With vdW-DF, we obtain for tetragonal K2LiAgSe2 (P-4m2, tetragonal) an alloy formation enthalpy from the P4/nmm parent compounds KAgSe and KLiSe of 5.144 meV atom⁻¹.
With HSE06, we obtain for K4LiAg3Se4 (I-42m) (remark: doubtful: it includes the strain energy of another functional's geometry) an alloy formation enthalpy from the P4/nmm parent compounds KAgSe and KLiSe of -2.593 meV atom⁻¹.